gaseous RuF(NH2), name: amidofluororuthenium / binary-encounter-Bethe (BEB) theory on Hartree-Fock orbitals with an ωB97M-V threshold (remark: not checked against measurements; its ionization threshold is unsure; Hartree-Fock's electronic state may differ from DFT's) / total cross section for ionization by electron impact at 70 eV: 8.06 Å² / total cross section for ionization by electron impact at 100 eV: 8.19 Å² / total cross section for ionization by electron impact at 200 eV: 7.01 Å² / total cross section for ionization by electron impact at 500 eV: 4.39 Å² / total cross section for ionization by electron impact at 1000 eV: 2.74 Å²
gaseous TeCl(SH), name: chloro(sulfanyl)tellurium / binary-encounter-Bethe (BEB) theory on Hartree-Fock orbitals with an ωB97M-V threshold (remark: not checked against measurements) / total cross section for ionization by electron impact at 70 eV: 11.9 Å² / total cross section for ionization by electron impact at 100 eV: 11.1 Å² / total cross section for ionization by electron impact at 200 eV: 8.21 Å² / total cross section for ionization by electron impact at 500 eV: 4.56 Å² / total cross section for ionization by electron impact at 1000 eV: 2.70 Å²